{"compound": "Ca contact to GaP(110) via H-capped 2-atomic-layer ZnS", "method": "PBEsol line-up and work functions (HSE06 valence edge cancels)", "interface slope parameter S": 0.39}
{"compound": "ScNi2SiC", "space_group": "Cmcm", "method": "DFT-r2SCAN", "theoretical density [g/cm3]": 5.53, "energy above the convex hull of competing phases [meV atom⁻¹]": 134, "crystal binding energy relative to isolated atoms [eV per atom]": 5.63, "Fermi-level density of states [per eV per atom]": 0.67}
{"compound": "LaAuAs2", "space_group": "Pnma", "method": "r²SCAN+rVV10", "formation energy per atom [eV per atom]": -0.94}
{"compound": "KZr2Se4", "space_group": "P2/m", "method": "DFT-PBE", "theoretical density [g/cm3]": 4.37, "energy above the convex hull of competing phases [meV atom⁻¹]": -51, "crystal binding energy relative to isolated atoms [eV per atom]": 4.82, "Fermi-level density of states [per eV per atom]": 0.38}